First-principles data

- TaNi6Sn (P4/mmm): PET-OMat-S (machine-learned potential) (remark: without LO-TO splitting) highest zone-center phonon 248 cm-1
- Sc3AlSi2 (Immm), +1.12% shear strain between [100] and [010]: SevenNet-0 (machine-learned potential) (remark: without LO-TO splitting) highest zone-center phonon 316 cm-1
- gamma-gallium selenide (R3m), ε_[112̄0] = +1.6%, uniaxial: rVV10 (remark: without LO-TO splitting) highest zone-center phonon 284 cm-1 [measured: unstrained GaSe (γ, R3m): highest zone-centre phonon 307.4 cm⁻¹ (single crystal, 298 K, A1 mode, Raman scattering)]
- ordered In₀.₄Ga₀.₆As₀.₈Sb₀.₂ (R3m), (0001)-plane biaxial strain: -1%: PET-OMAD-S (machine-learned potential) (remark: without LO-TO splitting) highest zone-center phonon 252 cm-1